| crystal | case | functional | remark | P$_{min}$ (q = -1, E$_F$ at VBM), lowest principal value of the elastic dipole tensor P$_{ij}$ (P > 0 for expansion) [eV] | intermediate principal double-force moment of the defect (elastic dipole, positive = expansive), charge -1, Fermi level at the top of the valence band [eV] | maximum eigenvalue of the elastic dipole tensor P$_{ij}$ for q = -1 and E$_F$ = E$_{VBM}$ (positive = expansive) [eV] |
|---|---|---|---|---|---|---|
| monoclinic hafnium oxide | Mg–Ta complex (MgHf–TaHf), ground-state configuration in each charge state | DD-r²SCAN | not checked against measurements | -9.2 | -4.7 | -1.5 |